Relaxed structures from a DFT study of Ge on Al's site next to Sc on Al's site in AlN (P63mc)

They can include metastable forms and reference structures, such as a clean host or a free molecule. Learned potentials proposed many of the starting structures, and made any amorphous part.

A periodic cell (Al78GeN80Sc, charge +1), relaxed in HSE06:
160
Lattice="-12.419 0 0 6.2095 -5.3776 9.9362 -1.5524 13.4439 0" pbc="T T T"
Al -6.149 1.792 0.004
Al -3.101 1.797 0.004
Al -1.556 4.485 0
Al -12.431 7.184 0.001
Al -6.197 7.18 0.003
Al -3.108 7.165 0.004
Al -10.867 9.833 0.003
Al -7.752 9.817 0.009
Al -1.567 9.845 0.005
Al -4.651 9.855 0.004
Al -12.468 12.529 0.003
Al -6.179 12.554 0.004
N -10.865 -0.899 1.892
N -7.757 -0.902 1.874
N -4.658 -0.898 1.896
N -1.554 -0.896 1.897
N -6.209 1.787 1.893
N -3.106 1.793 1.898
N -0.002 1.791 1.896
N -10.868 4.487 1.896
N -7.762 4.485 1.896
N -4.66 4.478 1.895
N -1.553 4.481 1.897
N -9.315 7.172 1.893
N -6.207 7.174 1.903
N -3.106 7.17 1.905
N -0.002 7.174 1.898
N -10.865 9.862 1.892
N -7.759 9.856 1.9
N -4.656 9.86 1.903
N -1.556 9.856 1.904
N -9.314 1.791 1.986
Al -10.88 0.893 2.509
Al -7.753 0.915 2.518
Al -4.651 0.899 2.49
Al -1.555 0.898 2.485
Al -9.317 3.604 2.507
Al -6.212 3.589 2.484
Al -3.105 3.586 2.483
Al 0 3.586 2.482
Al -10.869 6.279 2.485
Al -7.763 6.278 2.483
Al -4.658 6.269 2.481
Al -1.551 6.272 2.482
Al -9.315 8.957 2.486
Al -6.201 8.96 2.495
Al -3.108 8.961 2.493
Al -0.003 8.961 2.484
Al -10.889 11.639 2.497
Al -7.737 11.635 2.497
Al -4.652 11.648 2.492
Al -1.558 11.648 2.484
N -9.309 -1.788 4.378
N -6.217 -1.789 4.374
N -3.107 -1.793 4.394
N 0.003 -1.791 4.376
N -7.754 0.884 4.394
N -4.658 0.9 4.379
N -1.553 0.9 4.378
N 1.544 0.89 4.396
N -9.315 3.593 4.395
N -6.214 3.582 4.38
N -3.106 3.585 4.381
N 0.003 3.584 4.38
N -7.765 6.275 4.379
N -4.66 6.268 4.379
N -1.548 6.271 4.381
N 1.553 6.276 4.382
N -9.316 8.963 4.377
N -6.207 8.967 4.398
N -3.109 8.965 4.4
N 0.004 8.964 4.378
Al -3.104 7.16 4.946
Al -7.762 -0.899 4.989
Al -4.664 -0.888 4.964
Al -1.546 -0.889 4.96
Al 1.551 -0.897 4.977
Al -9.317 1.793 4.962
Al -6.207 1.794 4.976
Al -3.104 1.793 4.967
Al -0.003 1.794 4.972
Al -7.763 4.483 4.971
Al -4.659 4.474 4.962
Al -1.55 4.475 4.96
Al 1.55 4.484 4.972
Al -9.315 7.17 4.967
Al -6.213 7.163 4.957
Al 0.003 7.171 4.962
Al -7.77 9.861 4.963
Al -4.659 9.863 4.991
Al -1.545 9.864 4.957
Al 1.554 9.859 4.967
N -3.101 7.15 6.847
N -6.224 -3.577 6.851
N -3.103 -3.583 6.929
N 0.013 -3.581 6.853
N 3.105 -3.582 6.86
N -7.765 -0.897 6.875
N -4.674 -0.884 6.851
N -1.539 -0.884 6.85
N 1.554 -0.899 6.871
N -6.215 1.797 6.867
N -3.105 1.792 6.865
N 0.004 1.796 6.866
N 3.104 1.79 6.862
N -7.764 4.478 6.865
N -4.658 4.477 6.866
N -1.549 4.474 6.863
N 1.553 4.482 6.867
N -9.314 7.171 6.866
N -6.212 7.154 6.854
N 0.001 7.169 6.866
Al -0.001 -1.789 7.445
Al -3.107 -1.738 7.423
Al -6.216 3.586 7.45
Al -3.103 3.581 7.445
Al 0.007 3.582 7.449
Al 3.103 3.58 7.449
Al -7.77 6.264 7.448
Al -4.658 6.268 7.408
Al -1.544 6.261 7.41
Al 1.556 6.271 7.448
Al -6.25 8.943 7.423
Al -3.068 8.939 7.39
Al 0.01 8.964 7.445
Al 3.098 8.963 7.45
Al -6.212 -1.79 7.454
Al 3.104 -1.793 7.457
Al -7.766 0.899 7.454
Al -4.664 0.906 7.451
Al -1.547 0.906 7.45
Al 1.554 0.897 7.45
N -4.789 -4.556 9.3
N -1.411 -4.59 9.296
N 1.577 -4.489 9.345
N 4.632 -4.487 9.346
N -0.013 -1.802 9.348
N -3.108 -1.624 9.298
N -4.674 0.935 9.346
N -1.537 0.933 9.348
N -6.213 3.601 9.349
N -3.103 3.593 9.347
N 0.009 3.591 9.349
N 3.099 3.576 9.35
N -7.776 6.246 9.347
N -1.547 6.249 9.347
N -4.635 6.286 9.345
N 1.55 6.266 9.347
N -6.208 -1.791 9.352
N 3.102 -1.792 9.353
N 1.551 0.893 9.351
N 4.654 0.9 9.353
Al -6.255 -3.588 9.935
Sc -3.118 -3.563 9.862
Al 1.551 -0.896 9.934
Al -4.678 -0.844 9.935
Al -1.54 -0.845 9.935
Al -3.106 1.795 9.932
Ge -3.073 7.132 9.934
Al 3.1 7.167 9.933

A periodic cell (Al78GeN80Sc, charge -1), relaxed in HSE06:
160
Lattice="-12.419 0 0 6.2095 -5.3776 9.9362 -1.5524 13.4439 0" pbc="T T T"
Al -12.409 1.769 0.027
Al -9.325 1.777 0.015
Al -10.862 4.474 0.012
Al -12.413 7.171 0.01
Al -9.322 7.175 0.007
Al -10.884 9.875 0.018
Al -7.774 9.866 0.009
Al -9.338 12.546 0.015
Al -6.23 12.545 0.007
Ge -12.539 12.479 0.075
N -1.654 -0.815 1.837
N -1.533 9.725 1.835
N -7.733 -0.904 1.905
N -4.666 -0.894 1.898
N -9.301 1.822 1.905
N -6.22 1.787 1.897
N -3.115 1.819 1.894
N 0.024 1.787 1.927
N -10.861 4.478 1.908
N -7.751 4.489 1.885
N -4.663 4.481 1.878
N -1.551 4.48 1.892
N -3.116 7.15 1.888
N -9.316 7.172 1.901
N -6.206 7.178 1.889
N 0.02 7.151 1.902
N -10.861 9.883 1.919
N -7.76 9.862 1.905
N -4.647 9.868 1.896
Sc -1.428 11.722 2.407
Al -7.776 0.886 2.504
Al -4.658 0.901 2.476
Al -1.568 0.925 2.492
Al -9.296 3.603 2.484
Al -6.206 3.579 2.467
Al -3.111 3.598 2.475
Al -0.004 3.591 2.494
Al -10.861 6.265 2.489
Al -7.755 6.279 2.466
Al -4.662 6.266 2.467
Al -1.553 6.274 2.471
Al -3.097 8.944 2.472
Al 0.017 8.939 2.494
Al -9.311 8.963 2.49
Al -6.2 8.97 2.475
Al -7.744 11.655 2.498
Al -4.661 11.669 2.484
Al -10.817 1.012 2.672
Al -10.744 11.638 2.671
N -10.621 -0.752 2.822
N -6.17 -1.787 4.392
N -3.097 -1.782 4.383
N -7.76 0.894 4.406
N -4.651 0.899 4.38
N -1.554 0.911 4.397
N -9.297 3.613 4.377
N -6.2 3.579 4.364
N -3.107 3.593 4.377
N -0.023 3.62 4.39
N -7.754 6.273 4.364
N -4.658 6.271 4.366
N -1.56 6.283 4.372
N 1.548 6.27 4.38
N -9.294 8.939 4.379
N -6.199 8.971 4.371
N -3.101 8.956 4.372
N 0.011 8.958 4.394
N -0.039 -1.817 4.534
N -9.151 -1.886 4.564
N 1.549 1.085 4.566
Al 1.615 -0.861 4.774
Al -7.746 4.481 4.942
Al -9.314 7.16 4.944
Al -6.205 7.177 4.936
Al -7.698 -0.896 5.044
Al -4.635 -0.892 4.977
Al -1.549 -0.889 5.005
Al -9.281 1.842 5.036
Al -6.202 1.792 4.967
Al -3.107 1.801 4.972
Al -0.033 1.846 5.035
Al -4.658 4.482 4.954
Al -1.566 4.501 4.97
Al 1.551 4.477 4.966
Al -3.11 7.175 4.955
Al -0.006 7.167 4.968
Al 1.58 9.808 5.033
Al -7.757 9.862 4.962
Al -4.641 9.868 4.955
Al -1.552 9.853 5.001
N 1.575 -0.885 6.825
N -7.755 4.458 6.825
N -4.66 4.484 6.847
N -9.337 7.174 6.827
N -6.223 7.166 6.824
N -6.208 -3.587 6.857
N -3.101 -3.586 6.855
N -0.001 -3.613 6.898
N 3.103 -3.621 6.916
N -7.719 -0.884 6.927
N -4.648 -0.898 6.878
N -1.57 -0.879 6.902
N -6.196 1.792 6.866
N -3.113 1.803 6.874
N -0.032 1.816 6.921
N 3.139 1.807 6.916
N -1.566 4.49 6.871
N 1.548 4.477 6.862
N -3.117 7.172 6.852
N -0.016 7.16 6.864
Al 0.026 -1.781 7.388
Al 3.103 -1.788 7.41
Al 1.554 0.89 7.407
Al -6.204 3.584 7.436
Al -7.79 6.256 7.356
Al -4.674 6.278 7.415
Al 1.541 6.272 7.436
Al -6.209 8.952 7.416
Al -6.19 -1.804 7.479
Al -3.101 -1.799 7.464
Al -7.743 0.904 7.484
Al -4.654 0.894 7.459
Al -1.567 0.904 7.477
Al -3.116 3.594 7.458
Al -0.011 3.601 7.471
Al 3.105 3.593 7.456
Al -1.571 6.279 7.454
Al -0.006 8.947 7.476
Al -3.111 8.958 7.461
Al 3.114 8.955 7.455
N -7.889 6.2 9.197
N -4.66 -4.5 9.305
N 4.667 -4.476 9.344
N -0.001 -1.797 9.324
N 3.108 -1.793 9.334
N 1.544 0.893 9.331
N -6.2 3.58 9.33
N 3.078 3.57 9.341
N -4.678 6.278 9.303
N 1.512 6.27 9.328
N -1.568 -4.49 9.36
N 1.546 -4.488 9.369
N -6.195 -1.813 9.374
N -3.11 -1.808 9.36
N -4.656 0.89 9.356
N -1.566 0.9 9.369
N 4.667 0.898 9.374
N -3.121 3.596 9.36
N -0.013 3.597 9.364
N -1.579 6.277 9.351
Al -0.01 -3.583 9.929
Al 3.105 -3.58 9.926
Al -1.547 -0.904 9.919
Al 1.551 -0.901 9.905
Al 4.658 -0.907 9.928
Al 0.001 1.793 9.921
Al 3.092 1.78 9.925
Al 4.641 4.438 9.898
Al 1.546 4.487 9.935
Al 3.056 7.174 9.898

A periodic cell (Al78GeN80Sc, charge +1), relaxed in DD-r2SCAN (23.6% exact exchange):
160
Lattice="-12.3744 0 0 6.1872 -5.3583 9.9012 -1.5468 13.3956 0" pbc="T T T"
Al -12.419 1.782 -0.001
Al -6.126 1.785 0.004
Al -3.089 1.791 0.004
Al -10.848 4.518 -0.001
Al -7.721 4.516 -0.001
Al -1.55 4.469 0.001
Al -3.097 7.14 0.005
Al -12.386 7.158 0.001
Al -6.174 7.154 0.004
Al -10.827 9.798 0.004
Al -7.723 9.782 0.01
Al -4.634 9.82 0.004
Al -1.561 9.809 0.006
Al -12.422 12.483 0.004
Al -6.157 12.509 0.005
N -10.825 -0.896 1.885
N -7.729 -0.899 1.866
N -4.64 -0.895 1.89
N -1.548 -0.893 1.891
N -6.187 1.78 1.887
N -3.095 1.786 1.892
N -0.001 1.784 1.889
N -10.828 4.471 1.89
N -7.734 4.469 1.889
N -4.643 4.461 1.888
N -1.547 4.464 1.891
N -9.281 7.146 1.887
N -6.184 7.149 1.896
N -3.094 7.144 1.899
N -0.001 7.148 1.891
N -10.825 9.827 1.886
N -7.731 9.82 1.893
N -4.639 9.824 1.897
N -1.55 9.82 1.897
N -9.279 1.785 1.98
Al -10.841 0.89 2.5
Al -7.724 0.912 2.509
Al -4.634 0.895 2.481
Al -1.549 0.895 2.477
Al -9.283 3.591 2.498
Al -6.189 3.576 2.475
Al -3.094 3.573 2.475
Al 0.001 3.573 2.474
Al -4.641 6.247 2.473
Al -1.545 6.249 2.473
Al -10.829 6.256 2.477
Al -7.734 6.256 2.475
Al -9.282 8.925 2.478
Al -6.178 8.928 2.487
Al -3.097 8.929 2.485
Al -0.003 8.928 2.476
Al -10.849 11.597 2.488
Al -7.709 11.593 2.489
Al -4.635 11.606 2.484
Al -1.552 11.606 2.476
N -9.275 -1.781 4.362
N -6.194 -1.783 4.358
N -3.095 -1.787 4.379
N 0.004 -1.784 4.361
N -7.725 0.881 4.378
N -4.641 0.896 4.364
N -1.547 0.897 4.363
N 1.539 0.886 4.381
N -9.281 3.58 4.38
N -6.191 3.569 4.364
N -3.094 3.572 4.366
N 0.003 3.571 4.364
N -4.642 6.245 4.364
N -1.542 6.249 4.365
N -7.737 6.252 4.363
N 1.547 6.253 4.367
N -9.283 8.93 4.362
N -6.184 8.935 4.383
N -3.098 8.933 4.385
N 0.004 8.932 4.363
Al -4.647 -0.885 4.946
Al -1.54 -0.886 4.943
Al -9.283 1.786 4.945
Al -3.092 1.786 4.95
Al -4.642 4.458 4.945
Al -1.544 4.459 4.943
Al -9.281 7.144 4.95
Al -6.19 7.137 4.939
Al -3.092 7.133 4.929
Al 0.004 7.145 4.945
Al -7.742 9.825 4.946
Al -1.538 9.828 4.94
Al -7.734 -0.895 4.971
Al 1.546 -0.894 4.96
Al -6.184 1.788 4.959
Al -0.002 1.788 4.955
Al -7.734 4.467 4.954
Al 1.545 4.468 4.954
Al -4.641 9.827 4.975
Al 1.549 9.823 4.95
N -6.201 -3.564 6.827
N 0.014 -3.568 6.829
N 3.094 -3.569 6.836
N -4.656 -0.881 6.826
N -1.533 -0.881 6.826
N 1.549 -0.896 6.847
N -6.192 1.791 6.843
N -3.094 1.785 6.841
N 0.004 1.789 6.842
N 3.094 1.784 6.838
N -7.736 4.462 6.841
N -4.641 4.461 6.843
N -1.543 4.458 6.839
N 1.548 4.466 6.843
N -9.28 7.145 6.842
N -6.189 7.127 6.83
N -3.089 7.124 6.823
N 0.001 7.143 6.843
N -3.091 -3.57 6.907
N -7.736 -0.893 6.851
Al -6.189 -1.784 7.428
Al 0 -1.783 7.419
Al 3.093 -1.787 7.431
Al -3.095 -1.731 7.397
Al -7.737 0.896 7.428
Al -4.646 0.903 7.425
Al -1.541 0.903 7.424
Al 1.549 0.893 7.424
Al -6.193 3.573 7.424
Al -3.092 3.568 7.419
Al 0.007 3.57 7.423
Al 3.092 3.567 7.423
Al -7.741 6.242 7.422
Al -4.641 6.246 7.382
Al -1.538 6.238 7.385
Al 1.551 6.248 7.422
Al -6.228 8.91 7.397
Al -3.056 8.906 7.365
Al 0.011 8.931 7.419
Al 3.087 8.931 7.424
N -1.402 -4.577 9.263
N -4.774 -4.542 9.267
N 1.572 -4.473 9.313
N 4.615 -4.471 9.313
N -6.185 -1.785 9.319
N -0.012 -1.796 9.316
N 3.091 -1.786 9.32
N -3.096 -1.614 9.264
N -4.657 0.932 9.313
N -1.531 0.93 9.315
N 1.546 0.89 9.318
N 4.638 0.897 9.32
N -6.19 3.588 9.317
N -3.092 3.58 9.315
N 0.009 3.579 9.316
N 3.089 3.563 9.317
N -7.748 6.223 9.315
N -1.543 6.227 9.315
N 1.545 6.244 9.315
N -4.615 6.265 9.313
Sc -3.106 -3.551 9.823
Al 1.546 -0.893 9.9
Al -3.095 1.789 9.897
Ge -3.061 7.106 9.9
Al 3.089 7.141 9.899

A periodic cell (Al78GeN80Sc, charge -1), relaxed in DD-r2SCAN (23.6% exact exchange):
160
Lattice="-12.3744 0 0 6.1872 -5.3583 9.9012 -1.5468 13.3956 0" pbc="T T T"
Al -12.365 1.761 0.028
Al -9.293 1.769 0.017
Al -10.824 4.457 0.013
Al -12.369 7.144 0.01
Al -9.29 7.148 0.007
Al -10.847 9.839 0.019
Al -7.748 9.83 0.01
Al -4.648 9.827 -0.001
Al -9.307 12.5 0.017
Al -6.209 12.498 0.007
Ge -12.495 12.433 0.068
N -1.651 -0.813 1.829
N -1.528 9.687 1.827
N -7.706 -0.902 1.9
N -4.65 -0.893 1.892
N -9.269 1.815 1.9
N -6.199 1.78 1.891
N -3.104 1.811 1.888
N 0.023 1.779 1.922
N -10.823 4.461 1.902
N -7.724 4.472 1.879
N -4.647 4.464 1.873
N -1.546 4.462 1.886
N -9.283 7.146 1.895
N -3.106 7.123 1.882
N 0.019 7.124 1.896
N -6.185 7.151 1.883
N -10.823 9.847 1.914
N -7.733 9.826 1.899
N -4.632 9.832 1.89
Sc -1.418 11.682 2.391
Al -7.749 0.882 2.496
Al -4.642 0.897 2.468
Al -1.563 0.92 2.484
Al -9.264 3.589 2.476
Al -6.185 3.566 2.459
Al -3.1 3.584 2.467
Al -0.005 3.577 2.486
Al -10.823 6.241 2.481
Al -4.646 6.243 2.459
Al -7.728 6.255 2.458
Al -1.548 6.25 2.463
Al -9.278 8.93 2.483
Al -6.179 8.937 2.467
Al -3.087 8.911 2.464
Al 0.016 8.906 2.486
Al -7.716 11.613 2.49
Al -4.644 11.626 2.475
Al -10.778 1.008 2.666
Al -10.705 11.596 2.665
N -10.577 -0.747 2.819
N -6.179 3.566 4.35
N -7.727 6.25 4.349
N -6.148 -1.782 4.378
N -3.086 -1.776 4.368
N -7.733 0.89 4.392
N -4.635 0.895 4.366
N -1.549 0.907 4.382
N -9.264 3.6 4.363
N -3.097 3.579 4.362
N -0.024 3.606 4.375
N -4.642 6.247 4.351
N 1.541 6.246 4.366
N -1.555 6.259 4.357
N -9.261 8.905 4.365
N -6.177 8.938 4.356
N -3.091 8.923 4.357
N 0.01 8.925 4.38
N -0.039 -1.811 4.519
N -9.116 -1.881 4.551
N 1.543 1.083 4.552
Al 1.609 -0.858 4.757
Al -7.719 4.465 4.925
Al -4.642 4.465 4.937
Al 1.545 4.46 4.949
Al -9.282 7.133 4.927
Al -3.099 7.148 4.938
Al -6.184 7.15 4.918
Al -7.729 9.826 4.945
Al -4.625 9.832 4.938
Al -7.67 -0.894 5.028
Al -4.618 -0.89 4.96
Al -1.543 -0.888 4.987
Al -9.248 1.834 5.02
Al -6.18 1.784 4.95
Al -3.097 1.793 4.956
Al -0.034 1.838 5.018
Al -1.562 4.484 4.954
Al -0.008 7.14 4.951
Al -1.547 9.818 4.983
Al 1.574 9.771 5.016
N -6.186 -3.575 6.834
N -3.091 -3.574 6.832
N 1.569 -0.883 6.804
N -6.175 1.784 6.842
N -7.729 4.441 6.802
N -4.644 4.467 6.824
N -1.561 4.473 6.847
N 1.541 4.46 6.839
N -9.304 7.147 6.804
N -6.201 7.139 6.799
N -3.107 7.145 6.829
N -0.017 7.134 6.841
N -0.002 -3.602 6.874
N 3.091 -3.609 6.893
N -7.691 -0.881 6.904
N -4.631 -0.896 6.854
N -1.565 -0.878 6.878
N -3.103 1.796 6.85
N -0.033 1.808 6.897
N 3.128 1.8 6.892
Al -7.762 6.233 7.33
Al -3.09 -1.794 7.438
Al 0.025 -1.776 7.363
Al 3.092 -1.783 7.385
Al -4.638 0.889 7.433
Al 1.548 0.886 7.382
Al -6.182 3.57 7.411
Al -3.105 3.58 7.433
Al -0.012 3.587 7.446
Al 3.093 3.579 7.43
Al 1.534 6.248 7.41
Al -4.658 6.255 7.389
Al -1.566 6.255 7.429
Al -6.187 8.918 7.39
Al -3.101 8.925 7.435
Al 3.101 8.922 7.429
Al -6.168 -1.799 7.453
Al -7.715 0.899 7.459
Al -1.562 0.899 7.452
Al -0.007 8.914 7.45
N -7.858 6.179 9.165
N -4.645 -4.489 9.273
N -1.563 -4.475 9.328
N 1.539 -4.473 9.336
N 4.649 -4.462 9.311
N -6.173 -1.809 9.342
N -3.101 -1.804 9.328
N -0.002 -1.792 9.293
N 3.096 -1.788 9.302
N -4.64 0.885 9.324
N -1.561 0.896 9.337
N 1.538 0.889 9.3
N 4.65 0.893 9.342
N -6.179 3.566 9.298
N -3.111 3.582 9.328
N -0.015 3.583 9.332
N 3.066 3.556 9.308
N 1.506 6.246 9.295
N -4.666 6.256 9.27
N -1.576 6.253 9.319
Al -0.011 -3.572 9.896
Al 3.093 -3.568 9.892
Al -1.543 -0.903 9.885
Al 1.544 -0.898 9.871
Al 4.641 -0.905 9.893
Al 0 1.785 9.887
Al 3.081 1.773 9.89
Al 4.623 4.42 9.863
Al 3.043 7.148 9.863

A periodic cell (Al78GeN80Sc, charge +1), relaxed in r2SCAN:
160
Lattice="-12.4284 0 0 6.2142 -5.3816 9.9578 -1.5535 13.4541 0" pbc="T T T"
Al -12.473 1.791 0
Al -6.153 1.794 0.006
Al -3.102 1.799 0.005
Al -10.895 4.536 0
Al -7.755 4.534 0
Al -4.661 4.485 -0.001
Al -1.556 4.489 0.002
Al -12.44 7.189 0.002
Al -6.201 7.185 0.004
Al -3.11 7.171 0.005
Al -10.874 9.839 0.005
Al -7.757 9.824 0.011
Al -4.654 9.863 0.005
Al -1.567 9.852 0.006
Al -12.476 12.539 0.005
Ge -9.289 12.519 0
Al -6.183 12.564 0.006
N -10.873 -0.9 1.896
N -7.763 -0.903 1.882
N -4.66 -0.899 1.9
N -1.555 -0.897 1.9
N -6.213 1.788 1.897
N -3.108 1.794 1.902
N -0.001 1.792 1.899
N -10.876 4.49 1.9
N -7.767 4.488 1.899
N -4.663 4.481 1.898
N -1.554 4.484 1.901
N -9.322 7.177 1.897
N -6.211 7.179 1.906
N -3.108 7.175 1.908
N -0.001 7.179 1.901
N -10.873 9.869 1.896
N -7.765 9.863 1.903
N -4.659 9.867 1.906
N -1.557 9.863 1.907
N -9.32 1.793 1.994
Al -10.888 0.893 2.516
Al -7.758 0.917 2.525
Al -4.654 0.899 2.497
Al -1.555 0.899 2.492
Al -9.323 3.607 2.513
Al -6.216 3.592 2.491
Al -3.107 3.589 2.49
Al 0.001 3.589 2.489
Al -10.876 6.283 2.492
Al -7.768 6.283 2.49
Al -4.661 6.274 2.488
Al -1.552 6.277 2.488
Al -9.322 8.964 2.493
Al -6.205 8.967 2.501
Al -3.11 8.968 2.499
Al -0.003 8.967 2.491
Al -10.897 11.647 2.503
Al -7.741 11.643 2.504
Al -4.655 11.657 2.498
Al -1.559 11.657 2.491
N -9.316 -1.789 4.387
N -6.221 -1.791 4.383
N -3.109 -1.795 4.402
N 0.004 -1.792 4.385
N -7.759 0.885 4.402
N -4.661 0.9 4.388
N -1.554 0.901 4.387
N 1.545 0.89 4.405
N -9.322 3.596 4.404
N -6.218 3.585 4.389
N -3.107 3.587 4.39
N 0.003 3.587 4.389
N -7.77 6.279 4.387
N -4.663 6.273 4.388
N -1.548 6.276 4.389
N 1.554 6.281 4.391
N -9.323 8.969 4.386
N -6.211 8.974 4.405
N -3.111 8.972 4.407
N 0.004 8.971 4.387
Al -7.767 -0.899 5
Al -4.666 -0.889 4.976
Al -1.547 -0.89 4.972
Al 1.552 -0.897 4.989
Al -9.324 1.794 4.974
Al -6.211 1.795 4.988
Al -3.106 1.794 4.979
Al -0.002 1.796 4.984
Al -7.768 4.486 4.983
Al -4.662 4.478 4.974
Al -1.551 4.479 4.972
Al 1.552 4.487 4.984
Al -9.322 7.175 4.979
Al -6.217 7.168 4.968
Al -3.106 7.165 4.957
Al 0.004 7.176 4.974
Al -7.776 9.868 4.975
Al -4.662 9.87 5.002
Al -1.545 9.871 4.969
Al 1.556 9.866 4.98
N -6.228 -3.58 6.865
N -3.104 -3.586 6.941
N 0.014 -3.584 6.867
N 3.108 -3.585 6.874
N -7.77 -0.897 6.889
N -4.676 -0.885 6.865
N -1.54 -0.885 6.865
N 1.556 -0.9 6.885
N -6.219 1.798 6.882
N -3.107 1.793 6.879
N 0.004 1.797 6.88
N 3.107 1.791 6.876
N -7.769 4.482 6.88
N -4.661 4.48 6.88
N -1.55 4.477 6.877
N 1.554 4.486 6.882
N -9.32 7.176 6.88
N -6.216 7.159 6.868
N -3.103 7.156 6.86
N 0.001 7.174 6.881
Al -3.108 -1.741 7.441
Al -4.661 6.273 7.424
Al -1.545 6.266 7.427
Al -3.071 8.946 7.407
Al -6.253 8.95 7.441
Al -6.216 -1.791 7.47
Al 0 -1.791 7.462
Al 3.107 -1.795 7.474
Al -7.771 0.9 7.471
Al -4.666 0.907 7.468
Al -1.548 0.906 7.468
Al 1.556 0.897 7.467
Al -6.22 3.588 7.467
Al -3.105 3.584 7.463
Al 0.007 3.585 7.466
Al 3.106 3.583 7.466
Al -7.775 6.269 7.465
Al 1.558 6.275 7.465
Al 0.01 8.97 7.463
Al 3.101 8.97 7.467
N -4.794 -4.56 9.319
N -1.408 -4.592 9.313
N -3.11 -1.624 9.316
N 1.579 -4.492 9.365
N 4.636 -4.49 9.366
N -6.213 -1.792 9.371
N -0.012 -1.804 9.368
N 3.105 -1.793 9.372
N -4.677 0.934 9.366
N -1.538 0.932 9.368
N 1.553 0.894 9.37
N 4.658 0.901 9.372
N -6.217 3.603 9.369
N -3.105 3.595 9.367
N 0.009 3.594 9.368
N 3.102 3.579 9.369
N -7.781 6.251 9.367
N -4.641 6.289 9.364
N -1.546 6.253 9.366
N 1.552 6.271 9.367
Sc -3.119 -3.567 9.886
Al -3.108 1.796 9.955
Al 3.103 7.173 9.956

A periodic cell (Al78GeN80Sc, charge -1), relaxed in r2SCAN:
160
Lattice="-12.4284 0 0 6.2142 -5.3816 9.9578 -1.5535 13.4541 0" pbc="T T T"
Al -12.42 1.772 0.028
Al -9.331 1.779 0.017
Al -10.871 4.477 0.014
Al -12.423 7.175 0.011
Al -9.329 7.179 0.008
Al -10.892 9.88 0.019
Al -7.78 9.872 0.01
Al -4.668 9.87 0
Al -9.344 12.555 0.017
Al -6.236 12.554 0.008
Ge -12.545 12.49 0.081
N -1.66 -0.814 1.84
N -1.535 9.727 1.838
N -7.74 -0.905 1.91
N -4.671 -0.896 1.903
N -9.309 1.822 1.91
N -6.225 1.788 1.901
N -3.118 1.82 1.898
N 0.022 1.788 1.93
N -10.87 4.48 1.911
N -7.757 4.492 1.89
N -4.667 4.483 1.883
N -1.553 4.482 1.897
N -9.323 7.176 1.905
N -6.212 7.182 1.893
N -3.119 7.153 1.893
N 0.019 7.155 1.906
N -10.87 9.888 1.923
N -7.766 9.868 1.909
N -4.652 9.874 1.9
Sc -1.435 11.726 2.411
Al -7.782 0.886 2.51
Al -4.662 0.901 2.483
Al -1.569 0.925 2.499
Al -9.304 3.604 2.492
Al -6.212 3.581 2.475
Al -3.114 3.6 2.483
Al -0.005 3.593 2.501
Al -10.869 6.268 2.496
Al -7.761 6.282 2.474
Al -4.666 6.27 2.475
Al -1.554 6.278 2.479
Al -3.101 8.949 2.479
Al 0.017 8.945 2.501
Al -9.318 8.968 2.498
Al -6.206 8.975 2.483
Al -7.751 11.663 2.505
Al -4.666 11.677 2.491
Al -10.827 1.012 2.676
Al -10.754 11.645 2.675
N -10.632 -0.755 2.824
N -6.176 -1.79 4.402
N -3.101 -1.784 4.392
N -7.767 0.894 4.416
N -4.655 0.899 4.39
N -1.555 0.911 4.406
N -9.305 3.615 4.388
N -6.206 3.581 4.374
N -3.11 3.595 4.386
N -0.023 3.622 4.399
N -7.76 6.277 4.374
N -4.663 6.275 4.376
N -1.561 6.287 4.381
N 1.549 6.274 4.39
N -9.302 8.945 4.388
N -6.204 8.976 4.381
N -3.104 8.961 4.381
N 0.01 8.964 4.404
N -0.041 -1.82 4.543
N -9.16 -1.887 4.57
N 1.55 1.084 4.571
Al 1.613 -0.863 4.781
Al -4.64 -0.894 4.989
Al -1.551 -0.891 5.016
Al -9.289 1.841 5.048
Al -6.208 1.792 4.98
Al -3.11 1.801 4.985
Al -0.032 1.846 5.046
Al -7.752 4.484 4.956
Al -4.662 4.484 4.967
Al -1.568 4.503 4.983
Al 1.552 4.48 4.979
Al -9.322 7.165 4.958
Al -6.211 7.181 4.95
Al -3.112 7.179 4.968
Al -0.007 7.172 4.981
Al 1.581 9.816 5.044
Al -7.763 9.869 4.974
Al -4.646 9.875 4.968
Al -1.554 9.859 5.012
Al -7.706 -0.898 5.056
N 1.575 -0.887 6.84
N -7.762 4.461 6.842
N -9.344 7.178 6.843
N -6.228 7.17 6.841
N -6.214 -3.59 6.871
N -3.103 -3.59 6.869
N -0.002 -3.617 6.912
N 3.105 -3.623 6.93
N -7.727 -0.886 6.94
N -4.652 -0.9 6.892
N -1.572 -0.881 6.915
N -6.202 1.792 6.881
N -3.116 1.803 6.888
N -0.032 1.815 6.934
N 3.14 1.807 6.929
N -4.664 4.485 6.862
N -1.567 4.492 6.886
N 1.548 4.479 6.877
N -3.119 7.176 6.866
N -0.016 7.165 6.879
Al 0.025 -1.784 7.408
Al 3.104 -1.79 7.43
Al 1.555 0.889 7.426
Al -7.796 6.26 7.379
Al -4.677 6.281 7.433
Al -6.214 8.959 7.434
Al -6.196 -1.806 7.496
Al -3.104 -1.801 7.482
Al -7.75 0.903 7.501
Al -4.658 0.893 7.477
Al -1.568 0.903 7.495
Al -6.209 3.585 7.454
Al -3.118 3.595 7.476
Al -0.012 3.602 7.489
Al 3.106 3.594 7.474
Al -1.572 6.283 7.472
Al 1.541 6.275 7.455
Al -3.114 8.964 7.478
Al -0.006 8.954 7.493
Al 3.115 8.962 7.472
N -7.901 6.201 9.222
N -4.664 -4.495 9.323
N -0.001 -1.8 9.345
N -4.674 6.277 9.32
N 1.512 6.273 9.348
N -1.569 -4.494 9.38
N 1.547 -4.492 9.389
N 4.669 -4.48 9.363
N -6.202 -1.814 9.393
N -3.113 -1.809 9.38
N 3.109 -1.795 9.355
N -4.66 0.89 9.376
N -1.567 0.9 9.389
N 1.544 0.892 9.352
N 4.669 0.897 9.394
N -6.206 3.581 9.35
N -3.123 3.596 9.38
N -0.014 3.598 9.384
N 3.079 3.57 9.361
N -1.58 6.281 9.371
Al -1.549 -0.906 9.943
Al 1.551 -0.902 9.93
Al 0 1.793 9.945
Al 3.094 1.78 9.949
Al 4.643 4.438 9.921
Al 3.056 7.179 9.921
Al -0.01 -3.587 9.953
Al 3.107 -3.583 9.95
Al 4.661 -0.908 9.952
